1. In<sub>2</sub>AlSb<sub>3</sub> (space group P3m1, No. 156), ε_[11-20] = +2%, uniaxial: DFT-PBE volume 35.0 Å3/atom
2. B11 TiCu, pressure: 8 GPa: rev-vdW-DF2 density of states within about 0.2 eV of the Fermi energy 0.585 states/eV per atom, average v<sub>F</sub> 3.917 10⁵ m/s
3. MnFe<sub>2</sub>Ga<sub>3</sub>O<sub>9</sub> (space group Cmcm, No. 63): PBE+U maximum local spin moment 4.200 μ_B
4. CSi<sub>9</sub> (space group R3m, No. 160): MACE-MPA-0 (machine-learned potential) ΔE<sub>f</sub> 0.18 eV atom⁻¹